Simulation summary

Compound, Symmetry, System, Method, Remark, Result
ZrS2, R-3m, "sheet, 2 layers", MS2, -, harmonic mean of the directional hole effective masses 0.287 m0
Ti6Ta2Si5Ge3, Pm, "molybdenum on the tantalum site (Mo_Ta) (next to 3 Ge, 5 Si, 2 Ta and 2 Ti), 1 of 4 replaced", OFR2, doubtful: it includes the strain energy of another functional's geometry, substitutional energy 0.38 eV